r2SCAN meta-GGA run on Mg3MoN4 (Pmn21, No. 31) finished: effective LO phonon energy ħω_LO = 85 meV